First-principles data

HSE06 with spin–orbit coupling gives free carriers (electrons) in Hg2CdO2(SO4) (P-1) a peak thermoelectric power factor per relaxation time at 300 K of 3.1 ×10¹⁰ W/(m K² s), a peak thermoelectric power factor per relaxation time at 600 K of 8.5 ×10¹⁰ W/(m K² s) and a peak thermoelectric power factor per relaxation time at 900 K of 15 ×10¹⁰ W/(m K² s). r2SCAN with spin–orbit coupling predicts that free carriers (electrons) in ScTaO4 (P21/c) has a peak thermoelectric power factor per relaxation time at 300 K of 8.6 ×10¹⁰ W/(m K² s), a peak thermoelectric power factor per relaxation time at 600 K of 21 ×10¹⁰ W/(m K² s) and a peak thermoelectric power factor per relaxation time at 900 K of 32 ×10¹⁰ W/(m K² s).